OH/NH-covered β-Si3N4(0001), with 6.0 OH nm⁻² and 6.0 NH nm⁻², bis(dimethylamino)dimethylsilane adsorbed, supercell area of 1.50 nm²
functional: r²SCAN+rVV10
remark: the slab has a lower form
nearest-neighbor distance from the molecule's N to surface H: 1.51 Å
Δd_max(Si–N)/d_0 upon adsorption: 4 %
Bader charge of the adsorbate: 0.13 e